When an ultrathin sheet of diantimony tritelluride (Sb2Te3) (space group No. 166) (1-layer slab) is calculated with revPBE+D3(BJ), the calculated minimum direct band gap is 0.924 eV.
When As on the Se site (next to 3 Mo) in TiMoSe4 (space group No. 187) (with 6.25% arsenic) is calculated with PBE+D3(BJ), the lattice parameter a is 3.367 Å, the c is 12.31 Å, the doped-site bond distance d_avg, averaged over the 3 nearest neighbours is 2.544 Å and the change in average atomic volume is -0.695 %.
When a neutral Te self-interstitial in Nb5Te4 (space group No. 87) (27-atom host supercell, Nb-rich regime) is calculated with PBE (remark: doubtful: it includes the strain energy of another functional's geometry), the defect formation energy is 7.34 eV.
When a (010)-oriented slab of CoCuSi2 (thickness: approx. 12 Å, indexing: ordered cell, substitution: Pd for outermost Cu) is calculated with PBE, the nearest-neighbor distance averaged over all atoms is 2.314 Å, the height difference Δz between the highest and lowest atoms is 10.70 Å and the nearest-neighbor distance between a substituted site and the rest of the film is 2.388 Å.
When SbNbSe4 (space group No. 10) is calculated with LDA, the DOS within ~0.2 eV of EF is 0.215 states/eV per atom.
We ran HSE06+D3(BJ)-ATM on the (11-20) surface of Mg3ZnO4 (space group R-3m) (7.6 Å film) and found that its calculated bandgap is 2.74 eV.
When P on the S site (next to 3 W) in ordered W0.5Mo0.5STe (space group No. 156) (with 25% phosphorus) is calculated with HSE06, the calculated E_gap (HOMO-LUMO) is 0.000 eV.
In the lab, bulk BaS (phase not stated) shows a smallest direct gap of 3.94 eV (2 K, at X). When a (11-20) slab of barium monosulfide (BaS) (space group No. 194) (film 10.9 angstroms in thickness) is calculated with WC, the calculated minimum direct band gap is 1.642 eV.
We ran PBEsol on the (110) surface of MnFeCo2 (space group P4mm) (6.9 Å film) (remark: doubtful) and found that its magnetic moment per atom is 1.28 Bohr magnetons per atom.
We ran PBEsol on B substituting for Si (site 5 of 5) in Ge3Si5 (space group P1) (1 in 20) and found that its lattice parameter a is 3.828 Å, its length of lattice vector b is 6.334 Å, its c is 7.346 Å, its doped-site bond distance d_avg, averaged over the 4 nearest neighbours is 2.053 Å and its change in average atomic volume is -3.019 %.
When ordered FeSn0.5Si0.5 (space group No. 187) is calculated with PBEsol, the DOS within ~0.4 eV of EF is 0.931 states/eV per atom, the spin polarization P close to the Fermi level is -58.97 % and the max. atomic spin moment ms is 1.141 Bohr magnetons.
We ran PBE+D3(BJ) on Cl on the S site (site 7 of 7) in ordered MoTaS3.5Se0.5 (space group No. 156) (1 of 21 replaced) (remark: doubtful) and found that its DOS within ~0.4 eV of EF is 0.302 states/eV per atom.
When a (010) slab of orthorhombic nickel monogermanide (space group No. 62) (film 3.5 angstroms in thickness) is calculated with r2SCAN, the DOS within ~0.4 eV of EF is 0.630 states/eV per atom.
We ran MACE-MPA-0 (machine-learned potential) on La3YAl4O12 (space group Im-3m) and found that its formation enthalpy is -3.43 eV per atom.
When ScIn2AlGa2N6 (space group No. 8) is calculated with PET-OMat-S (machine-learned potential), the bulk modulus B is 145 GPa.
We ran PET-OMat-S (machine-learned potential) on ordered Ga0.5Al0.5P0.75As0.25 (space group No. 8) and found that its volume is 21.5 Å³ per atom.